Calculated properties

[r2SCAN+U] CeMoBO6 (space group P21/c): calculated band gap = 1.49 eV
[DFT (r2SCAN)] VMn6Ga3 (space group P21/m): ρλ product along the least favorable axis = 38.0 ×10⁻¹⁶ Ω m², charge-current spin polarization Pj = 68 %